First-principles data

compound & symmetry & case & theory & result \\
\hline
InTi$_3$ & - & thin (10$\bar{1}$0)-oriented layer, approximately 10 Å thick, with Sn on the outermost In sites & DFT-PBEsol & density of states within about 0.2 eV of the Fermi level 1.380 states/eV per atom; spin polarisation near the Fermi level 8.34 %; largest spin moment on one atom 0.672 μB \\
BaPt$_2$Zn$_2$ & I4/mmm & (100) facet, thickness t = 4.3 Å & r2SCAN+SOC & density of states within about 0.2 eV of the Fermi level 0.400 states/eV per atom \\